Calculations on Be on Al's site next to Zn on Al's site in wurtzite AlN (P63mc) (charge -1, spin 1/2, about Cs symmetry, nucleus: N with 3 Al at 1.85 to 1.88 Å and 1 Zn at 1.98 Å, 3.36 Å from the atom with the most spin, mean of 2 alike) with PBEsol on HSE06 geometries yield a ¹⁴N isotropic hyperfine coupling constant of 1.22 MHz, a ¹⁴N dipolar HFCC A_dip (A∥ = A_iso + 2A_dip) of 2.30 MHz, a ¹⁴N quadrupole coupling constant e²qQ/h of 0.87 MHz and a Voronoi spin population of the atom of 0.044 electrons. With DD-PBE0 on HSE06 geometries, we obtain for an Al–Ca defect pair (AlGa–CaGa) in wurtzite GaN (charge 0, spin 1/2, about C1 symmetry, nucleus: N with 3 Ga at 1.96 to 1.98 Å and 1 Ca at 2.26 Å, with the most spin) a ¹⁴N isotropic hyperfine coupling constant of 24.9 MHz, a ¹⁴N dipolar HFCC A_dip (A∥ = A_iso + 2A_dip) of 34.0 MHz, a ¹⁴N quadrupole coupling constant e²qQ/h of 3.56 MHz and a Voronoi spin population of the atom of 0.716 electrons. Calculations on Mg on B's site in BN (F-43m) (charge 0, spin 1/2, about C3v symmetry, nucleus: N with 4 B at 1.56 to 1.57 Å, 2.34 Å from the atom with the most spin, mean of 3 alike) with HSE06 yield a ¹⁴N isotropic hyperfine coupling constant of 5.44 MHz, a ¹⁴N dipolar HFCC A_dip (A∥ = A_iso + 2A_dip) of 4.43 MHz, a ¹⁴N quadrupole coupling constant e²qQ/h of 0.54 MHz, an electric field gradient asymmetry parameter of 0.10, a Voronoi spin population of the atom of 0.068 electrons and a s contribution to the site's PAW-sphere spin magnetisation of 0.003 electrons. Calculations on a Rh interstitial (Rh_i) in β-Si3N4 (P6_3/m) (charge -2, spin 1/2, about C3h symmetry, nucleus: N with 3 Si at 1.73 to 1.74 Å, 5.43 Å from the atom with the most spin, mean of 6 alike) with r²SCAN on HSE06 geometries (remark: this charge is never the stable one; in a test radical the isotropic part was over 25% off the all-electron value) yield a ¹⁴N isotropic hyperfine coupling constant of 1.76 MHz and a ¹⁴N dipolar HFCC A_dip (A∥ = A_iso + 2A_dip) of 0.08 MHz. With HSE06, we obtain for Si-site Ni (NiSi) in sinoite (Si2N2O) (charge 0, spin 2, about C1 symmetry, nucleus: N with 2 Si at 1.69 Å and 1 Ni at 1.85 Å, 1.85 Å from the atom with the most spin) a ¹⁴N isotropic hyperfine coupling constant of 10.1 MHz, a ¹⁴N dipolar HFCC A_dip (A∥ = A_iso + 2A_dip) of -1.87 MHz, a ¹⁴N quadrupole coupling constant e²qQ/h of -1.18 MHz, an electric field gradient asymmetry parameter of 0.20, a Voronoi spin population of the atom of 0.277 electrons and a s contribution to the site's PAW-sphere spin magnetisation of 0.016 electrons.